Calculated properties

crystal & system & method & remark & result \\
\hline
gaseous tetrakis(tert-butoxo)hafnium (Hf(OtBu)4) & C atom (bonded to 3 H and C; one of 12 alike), isolated molecular species & r²SCAN on r²SCAN+rVV10 geometries & - & C Bader charge (ground state) 0.02 e; q_Bader(C) with the core hole (hole charge included) -1.09 e \\
pristine RuAl (110) facet & C atom (bonded to H and 2 C, and to Ru of the surface) of intact adsorbed Ru(EtCp)2, coverage 1.00 × 10¹⁴ cm⁻² & r²SCAN on r²SCAN+rVV10 geometries & partly dissociated, with a bond stretched by over 18%; at best metastable, as a reacted form is lower & C Bader charge (ground state) -0.31 e; q_Bader(C) with the core hole (hole charge included) -1.28 e; gain in QTAIM electron population of the adsorbate due to the core hole (exaggerates the charge transfer) 0.84 \\